First-principles data

* α-PbO2-type titania, uniaxial [001] strain of +0.5%: DFT-r2SCAN lowest optical phonon at the zone centre (negative if imaginary) 146.1 cm⁻¹
* O9 Sn1 Sr3 Ti2 (space group P4/mmm): DFT-PBE formation energy -2.8 eV per atom
* AlGa3P4 (space group P-43m), +1.2% biaxial strain in the (001) plane: DFT-r2SCAN theoretical band gap 1.7 eV
* MgZnO2 (space group R3m): DFT-PBEsol (remark: without LO-TO splitting) highest zone-center phonon frequency 612 cm⁻¹
* Mo2 S6 W1, sheet, in-plane εxx = εyy = +0.8%: DFT-PBEsol mean distance to the nearest neighbour 2.397 Å, height between the outermost atoms 3.109 Å, shortest distance from Mo to its first shell of neighbours 2.395 Å, longest distance from Mo to its first shell of neighbours 2.406 Å
* Mg1 O6 W1 Zn2 (space group I4/m): DFT-r2SCAN volume 11 Å³ per atom
* Co1 Fe3 Ni2 (space group C2/m): DFT-PBEsol net magnetic moment 1.8 μB per atom
* Cl2 Li5 N1 (space group R-3m), uniaxial [1-100] strain of +0.75%: DFT-r2SCAN volume 14 Å³ per atom
* Al1 N2 Y1 (space group P4/mmm): DFT-PBEsol volume 12 Å³ per atom
* ordered CuIn0.75Ga0.25O2 (space group P-3m1), ε_biax = -0.75% in the (0001) plane: MACE-MPA-0 (machine-learned potential) energy relative to the unstrained cell 0.929 meV/atom, mean in-plane stress, positive in tension -1.484 GPa
* Al1 Ga2 P3 (space group P3m1): HSE06@PBE theoretical band gap 2.3 eV
* Fe4 Mn1 Pd11 (space group Cm): DFT-r2SCAN density of states within about 0.4 eV of the Fermi level 0.616 states/eV per atom, spin polarisation near the Fermi level -46.44 %, largest spin moment on one atom 4.019 μB
* Li2 N2 O3 S3 (space group C2), ε = +2% along [100], all other strain components zero: PBE+D3 mean electron effective mass 1.32 electron masses
* PtCo2Ni (space group P3m1), -0.8% uniaxial strain along [1-100]: MACE-MPA-0 (machine-learned potential) energy relative to the unstrained cell 0.676 meV/atom, uniaxial stress, positive in tension -2.162 GPa
* Li1 Nb2 O5 (space group Cmmm), uniaxial [010] strain of +1.5%: DFT-PBEsol density of states within about 0.2 eV of the Fermi level 0.213 states/eV per atom, energy relative to the unstrained cell 2.225 meV/atom, uniaxial stress, positive in tension 3.837 GPa
* Bi2 Ge1 Te4, sheet: SCAN ionization potential 5.2 eV